We ran r2SCAN on the (1 0 1) facet of Ce₅Tl₃ (space group No. 140) (Tl termination above Ce and, on the other side, Ce termination above Ce) and found that its γ_avg is 0.86 J/m^2 and its mean tensile surface stress averaged over in-plane directions is 0.4 N/m.
We ran r2SCAN on the (0 0 1) facet of Hf₂Pd₂InBi (space group No. 122) (2 Pd termination above Hf₂InBi and, on the other side, Hf₂InBi termination above 2 Pd) and found that its γ_avg is 1.70 J/m^2 and its mean tensile surface stress averaged over in-plane directions is 1.9 N/m.
When the (1 0 0) facet of La₂PdPtZn₄ (space group No. 38) (a half-occupied layer of Zn termination above Zn and LaPd and, on the other side, a half-occupied layer of Zn termination above LaPt) is calculated with r2SCAN, the γ_avg is 1.14 J/m^2 and the mean tensile surface stress averaged over in-plane directions is 0.8 N/m.
We ran r2SCAN on the (110) surface of Cu2ZnSiTeS3 (space group Cm) (ending in half a plane of Zn over Te and, on the other side, ending in half a plane of Zn over S) and found that its γ_avg is 0.44 J/m^2 and its mean tensile surface stress averaged over in-plane directions is 0.5 N/m.
We ran r2SCAN on the (10-11) surface of Ta4GaC3 (space group P63/mmc) (ending in Ta over C (out of TaC), Ga (out of TaGa), Ta (out of TaGa), Ta, Ta, C, C, TaC, TaGa, C, Ta (out of TaGa) and Ta and, on the other side, ending in Ga (out of TaGa) over Ta, Ta, C, TaC, Ga (out of TaGa), C, Ta (out of TaGa), Ta, Ta (out of TaC), Ta, C, C, C and TaC) and found that its γ_avg is 2.42 J/m^2 and its mean tensile surface stress averaged over in-plane directions is 3.5 N/m.
When the (112̄0) facet of Zr₆FeGa₂ (space group No. 189) (Zr termination above 2 Zr and, on the other side, 2 Zr termination above FeGa₂) is calculated with r2SCAN, the γ_avg is 1.65 J/m^2 and the mean tensile surface stress averaged over in-plane directions is 1.1 N/m.
When the (110) surface of CuAlSeS (space group I212121) (ending in CuAlS2 over CuAlSe2 and, on the other side, ending in CuAlSe2 over CuAlS2) is calculated with r2SCAN, the γ_avg is 0.54 J/m^2, the unoccupied surface-state position below the conduction band edge is 0.21 eV and the mean tensile surface stress averaged over in-plane directions is 0.4 N/m.
When the (0 0 1) facet of Ag₂MgSiSe₃S (space group No. 8) (a half-occupied layer of Ag termination above 2 Se and, on the other side, a half-occupied layer of Ag termination above Se) is calculated with r2SCAN, the γ_avg is 0.31 J/m^2 and the mean tensile surface stress averaged over in-plane directions is -0.2 N/m.
When the (10-11) surface of Ca2Ni7 (space group R-3m) (ending in Ca over Ni, Ca and Ni and, on the other side, ending in Ni over Ca) is calculated with r2SCAN, the γ_avg is 1.55 J/m^2 and the mean tensile surface stress averaged over in-plane directions is 1.9 N/m.
When the (0 0 1) facet of L10 VRh (V termination above Rh and, on the other side, Rh termination above V) is calculated with r2SCAN, the γ_avg is 2.96 J/m^2 and the mean tensile surface stress averaged over in-plane directions is 2.7 N/m.
When the (1 1 1) facet of Tb₃GaO₆ (space group No. 36) (a half-occupied layer of GaO termination above Tb and, on the other side, a half-occupied layer of GaO termination above O) is calculated with r2SCAN, the γ_avg is 1.73 J/m^2 and the mean tensile surface stress averaged over in-plane directions is 0.2 N/m.
We ran r²SCAN+U on the (0 1 1) facet of AgCoPO₄ (space group No. 2) (O termination above O and AgCoP) and found that its γ_avg is 0.64 J/m^2, its unoccupied surface-state position below the conduction band edge is 0.19 eV and its mean tensile surface stress averaged over in-plane directions is 1.9 N/m.
We ran r2SCAN on the (0 0 1) facet of Sc₃InS (space group No. 62) (a half-occupied layer of In termination above Sc) and found that its γ_avg is 1.37 J/m^2 and its mean tensile surface stress averaged over in-plane directions is 1.1 N/m.
We ran r2SCAN on the (0 1 0) facet of SrZn₂ (space group No. 74) (Sr termination above Zn and, on the other side, Zn termination above Zn) and found that its γ_avg is 0.83 J/m^2 and its mean tensile surface stress averaged over in-plane directions is 0.4 N/m.
We ran r2SCAN on the (1 0 1) facet of SrNiSi₃ (space group No. 107) (Si termination above Ni and, on the other side, Sr termination above Si and Si) and found that its γ_avg is 1.21 J/m^2 and its mean tensile surface stress averaged over in-plane directions is 1.6 N/m.
When the (10-11) surface of Ta6Zn7 (space group R-3m) (ending in Ta over Zn and, on the other side, ending in Ta over 2 Zn) is calculated with r2SCAN, the γ_avg is 2.41 J/m^2 and the mean tensile surface stress averaged over in-plane directions is 2.0 N/m.
When the (011̄2) facet of Co₄GaGe₃ (space group No. 146) (Ge termination above CoGe and, on the other side, Ga termination above CoGe) is calculated with r2SCAN, the γ_avg is 1.41 J/m^2 and the mean tensile surface stress averaged over in-plane directions is 3.6 N/m.
When the (111) surface of Ca4MgAu (space group F-43m) (ending in 3 Ca over Mg and, on the other side, ending in 3 Ca over Mg3Au) is calculated with r2SCAN, the γ_avg is 0.61 J/m^2 and the mean tensile surface stress averaged over in-plane directions is 0.5 N/m.
When the (0 0 1) facet of NH₄V(NH₃)O(PO₄) (space group No. 4) (H termination above H, N and H) is calculated with r²SCAN+U+rVV10, the γ_avg is 0.38 J/m^2 and the mean tensile surface stress averaged over in-plane directions is -0.3 N/m.
When the (0 0 1) facet of AuGa₅Te₈ (space group No. 5) (a half-occupied layer of GaTe₂ termination above Te and 2 Ga and, on the other side, a half-occupied layer of GaTe₂ termination above Te and AuGa) is calculated with r²SCAN+rVV10, the γ_avg is 0.54 J/m^2 and the mean tensile surface stress averaged over in-plane directions is 0.4 N/m.
We ran r2SCAN on the (0001) facet of Cr₂GaC (space group No. 194) (Cr termination above C and, on the other side, Ga termination above Cr) and found that its γ_avg is 2.07 J/m^2 and its mean tensile surface stress averaged over in-plane directions is -0.3 N/m.
We ran r²SCAN+rVV10 on the (001) surface of Cd5TeS4 (space group I-4m2) (ending in half a plane of Cd over S, Cd, S, Cd, S, Cd and S and, on the other side, ending in half a plane of Cd over Te) and found that its γ_avg is 0.58 J/m^2, its occupied surface-state energy relative to the VBM is 0.11 eV and its mean tensile surface stress averaged over in-plane directions is -0.2 N/m.
When the (112̄1) facet of hexagonal Mn₂P (MnP termination above Mn and, on the other side, 2 P termination above 2 Mn) is calculated with r2SCAN, the γ_avg is 1.37 J/m^2 and the mean tensile surface stress averaged over in-plane directions is -0.1 N/m.
We ran r²SCAN+rVV10 on the (101) surface of Ag3CuIn4Te8 (space group P-4) (ending in AgCu over 2 Te and Ag and, on the other side, ending in 2 Te over 2 In) and found that its γ_avg is 0.43 J/m^2 and its mean tensile surface stress averaged over in-plane directions is 0.2 N/m.